Simulation summary

According to r²SCAN, BeSi2S (No. 160) has a total magnetic moment per atom of 0.00 μB/atom.
At the a photodiode's simulation (drift-diffusion, with HSE06's gap and carriers and r2SCAN+rVV10's spectrum) level, Cd2GeSiAs4 (No. 82) (wavelength: 850, thickness: 800, diameter: 10, bias: 2.8, gap: HSE06, bands: hse06) shows a photodiode f_3dB of 79.50 GHz, a QE at 850 nm of 87 %, a bandwidth-efficiency product of 69.08 GHz and a saturation photocurrent per unit area of 32117.6 A/cm².
According to r2SCAN, from the optical spectrum, AlTi4N5 (No. 139) has an intraband plasma energy ħω_p of 6.27 eV.
According to r2SCAN+U with independent particles and r2SCAN+U's gap, at long wavelengths, Mn3Fe5O12 (No. 148) (gap: own, wavelength: 589, thickness: 500) has a static refractive index in the independent-particle approximation of 2.50 and a static birefringence Δn (IPA) of 0.105.
According to r²SCAN, cubic RuSe2 (temperature: 300) has a lattice contribution to the c-axis thermal conductivity at 300 K from Boltzmann transport theory at the r2SCAN level of 22.27 W/(m K) and a lattice thermal conductivity enhancement on isotopic purification at 300 K (r2SCAN) of 20.8 %.
According to r²SCAN, La4Rh3 (I-43d) has an enthalpy of formation of -0.74 eV/atom.
According to r²SCAN, MgSn(PO4)2 (No. 12) has a bulk modulus B of 89 GPa.
At the r2SCAN, quasi-harmonic to first order level, PdPb (No. 194) shows a r2SCAN-calculated average linear thermal expansivity at T = 300 K of 15.0 ppm/K, an average linear thermal expansion coefficient from 300 to 1000 K calculated with r2SCAN of 15.3 ppm/K, a r2SCAN Grüneisen parameter γ at 300 K of 2.17 and a r2SCAN thermal pressure coefficient at 300 K of 4.04 MPa/K.
According to HSE06, Ge2SiAs3 (C2/m) (carriers: holes) has a mh* in the lightest direction (HSE06) of 0.21 m0, a maximum effective mass of holes over all directions with the HSE06 hybrid functional of 6.57 m0, an assured valence-band density of states effective mass at the HSE06 level of 1.79 m0, a p-type Fermi surface complexity factor calculated with the HSE06 hybrid functional of 7.1, an assured hole Fermi surface complexity factor (HSE06) of 7.1 and a smallest HSE06 direct gap between the top two valence bands near the band edge of 0.36 eV.
At the Boltzmann equation in r2SCAN level, ZnGa2ON2 (No. 36) (temperature: 300) shows an isotropic average of the lattice thermal conductivity at 300 K at the r2SCAN level of 47.2 W/(m K), a r2SCAN BTE phonon thermal conductivity κph in the direction of poorest heat conduction at 300 K of 43.64 W/(m K), an anisotropy factor κ_lat(max)/κ_lat(min) at T = 300 K from the BTE with the r2SCAN meta-GGA of 1.15, a ⟨Γ/ω⟩ (phonon BTE, r2SCAN, 300 K) of 0.77 % and a r2SCAN BTE coherent share of κ_lat at 300 K of 0.55 %.
According to r²SCAN, V2S5 (Fdd2) has a volume per atom of 29.6 Å³/atom.
At the r2SCAN+rVV10 level, HfW2O8 (No. 163) shows a ρ_calc of 6.74 g cm⁻³, a ΔE vs. competing phases of 70 meV per atom and a cohesive energy Ec of 6.89 eV/atom.
At the r2SCAN+rVV10 level, MoS4 (No. 66) shows a calculated band gap Eg of 0.00 eV. As measured, MoS4 (amorphous) has an optical gap of 1.55 eV (film, S/Mo ratio approximately 4, pulsed laser deposited, Tauc plot).
According to r2SCAN+rVV10, AgIn2AsTe2 (No. 119) has a bulk modulus B of 49 GPa.
At the r²SCAN level, Cu3BN (P-3m1) shows a volume per atom of 10.8 Å³/atom.
At the HSE06 level, Tl4Zr3Se8 (No. 166) shows a calculated minimum direct band gap of 0.13 eV.